Computed values

Q: What does r2SCAN give for manganese substituted for silicon at the (110) twin boundary in MnP-structured NiSi (GB solute coverage = 2.94 atoms nm⁻²)?
A: The d$_{min}$(Mn-Si) is 2.46 angstrom, the d$_{min}$(Mn-Ni) is 2.47 angstrom, the Bader charge on the manganese solute is 0.73 e, the expansion normal to the boundary relative to the clean boundary is 0.00 angstrom and the moment on the Mn solute atom is 3.71 Bohr magnetons.

Q: What does r2SCAN give for substitutional Mn on the Si site at the (112)[1-10] symmetric tilt grain boundary of C11b MoSi$_2$ (GB solute coverage = 1.22 atoms nm⁻²)?
A: The d$_{min}$(Mn-Si) is 2.40 angstrom, the d$_{min}$(Mn-Mo) is 2.58 angstrom, the Bader charge on the manganese solute is 0.57 e and the expansion normal to the boundary relative to the clean boundary is 0.00 angstrom.